Computed values

formula & symmetry & functional & incompressibility [GPa] \\
\hline
Hf2N2Te & P63/mmc & PBEsol & 154 \\
orthorhombic ordered Zr$_{0.5}$Ti$_{0.5}$Ni$_{2}$Si$_{2}$ & Cmmm & HSE06 & 183 \\
Al2B3N4As & Imm2 & PBEsol & 225 \\
orthorhombic Ti$_{2}$WAu & Ama2 & PET-OMAD-S (machine-learned potential) & 175 \\
orthorhombic Zr$_{4}$AgAu$_{3}$Zn$_{4}$ & Imm2 & PBEsol & 133 \\
cubic Ti$_{2}$NbAu & Fm$\bar{3}$m & SevenNet-0 (machine-learned potential) & 152 \\
monoclinic Mg$_{2}$Bi$_{3}$As & C2 & PBEsol & 24 \\
Ru5Ni & P4/mmm & PBEsol & 315 \\
Bi1 Li2 Rb1 & R3m & PET-OMat-S (machine-learned potential) & 14 \\
Y2Ni8SnGe & Immm & PET-OMat-S (machine-learned potential) & 138 \\
orthorhombic Ta$_{3}$WNi$_{2}$ & Fmm2 & PBEsol & 252 \\
orthorhombic ordered Cd$_{0.2}$Hg$_{0.8}$Se$_{0.8}$Te$_{0.2}$ & Imm2 & PBEsol & 49 \\
Fr6O2IBr & P-6m2 & PBEsol & 12 \\
MgVGe & P4/nmm & PBEsol & 97 \\
MoMnAl & I4mm & PBEsol & 210 \\
orthorhombic Ga$_{2}$Al$_{4}$Sb$_{3}$As$_{3}$ & Pmm2 & PBEsol & 61 \\